DFT results

| Crystal | Symmetry | System | Theory | Result |
|---|---|---|---|---|
| Ca3ZnTe4 | P-43m | - | a photodiode's simulation (drift-diffusion, with HSE06's gap and AMSET on r2SCAN's bands) | quantum efficiency η at λ = 355 nm 100 % |
| BaGeTeO6 | P312 | wavelength: 355, thickness: 2000, diameter: 50, bias: 3, gap: HSE06, bands: semilocal | a photodiode's simulation (drift-diffusion, with HSE06's gap and AMSET on r2SCAN's bands) | quantum efficiency η at λ = 355 nm 0.00 %; bandwidth-efficiency product (BEP) 0.00 GHz |